1. In3TiRh4 (space group P4/mmm): r²SCAN minimum optical phonon frequency ω<sub>min</sub> at the Γ point (imaginary modes negative) 103.2 cm-1